First-principles data

Crystal & Symmetry & Case & Functional & Remark & ¹⁸¹Ta anisotropic hyperfine parameter b (A∥ = a + 2b) [MHz] \\
\hline
HfO2 & Pca21 & Ta on Hf's site next to Y on Hf's site, charge -1, spin 1/2, about C1 symmetry, nucleus: Ta with 7 O at 1.95 to 2.29 Å, part of the defect and with the most spin & HSE06 hybrid DFT & transition-metal guests' couplings missed their lab check; the electron may be partly the host's own; the orbital term is left out, and may be large; the isotropic part lacks core polarization; in a test radical the isotropic part was over 25% off the all-electron value & -76.3 \\